Simulation summary

compound & system & functional & remark & lg(k_upper / s⁻¹) at 300 °C, 100 Pa of N₂ \\
\hline
gas-phase reaction CH3CH(CH3)CH3 → CH3C(CH3)CH3 + H & - & a collision-limit estimate on CCSD(T)//PBE0-D3(BJ) with Lindemann falloff & not checked against measurements & -19.2 \\
gas-phase reaction NCCHO → HCO + CN & - & a collision-limit estimate on PBE0-D3(BJ) with Lindemann falloff & not checked against measurements & -26.0 \\
gas-phase reaction Al(CH3)2Br → Al(CH3)Br + CH3 & - & a collision-limit estimate on r2SCAN-D4//PBE0-D3(BJ) with Lindemann falloff & not checked against measurements & -11.0 \\
gas-phase reaction HfCl4 → HfCl3 + Cl & - & a collision-limit estimate on CCSD(T)//PBE0-D3(BJ) with Lindemann falloff & not checked against measurements & -28.5 \\
gas-phase reaction Ru(chd)(CO)3 → Ru(chd)(CO)2 + CO & chd: 1,3-cyclohexadiene & a collision-limit estimate on PBE0-D3(BJ) with Lindemann falloff & not checked against measurements & 2.3 \\
gas-phase reaction Al(acac)Cl2 → Al(CH3C(O)CHC(CH2)O)Cl2 + H & acac: acetylacetonate & a collision-limit estimate on CCSD(T)//PBE0-D3(BJ) with Lindemann falloff & not checked against measurements & -19.0 \\
gas-phase reaction Ti(CH3)2Cp2 → Ti(CH3)2Cp + Cp & - & a collision-limit estimate on ωB97M-V//PBE0-D3(BJ) with Lindemann falloff & not checked against measurements; unsure, as CCSD(T) disagrees & -5.2 \\
gas-phase reaction RuH2(PF3)4 → Ru(PF3)4 + H2 & - & a collision-limit estimate on ωB97M(2)//PBE0-D3(BJ) with Lindemann falloff & not checked against measurements & 1.5 \\
the gas-phase reaction Ni(CH2CHCH2)2 → Ni + CH2CHCH2CH2CHCH2 & - & transition-state theory on r2SCAN-D4//PBE0-D3(BJ) with Lindemann falloff & the same calculation in ωB97M-V missed its lab check on main-group rates; the saddle lies below the separated products; a ground state's spin is unsure; the products need a change of spin & -14.2 \\
the gas-phase reaction cyclo[C(CH2CH3)CH2CH2CHCHCH] → cyclo[C(CH2)CH2CH2CHCHCH] + CH3 & - & a collision-limit estimate on PBE0-D3(BJ) with Lindemann falloff & not checked against measurements & -6.0 \\
gas-phase reaction WOBr4 → WOBr3 + Br & - & a collision-limit estimate on r2SCAN-D4//PBE0-D3(BJ) with Lindemann falloff & not checked against measurements & -3.9 \\
gas-phase reaction cyclo[C(CCH)CHCHCHCHCH] → cyclo[C(CCH)CHCHCCHCH] + H & - & a collision-limit estimate on ωB97M(2)//PBE0-D3(BJ) with Lindemann falloff & not checked against measurements & -26.5 \\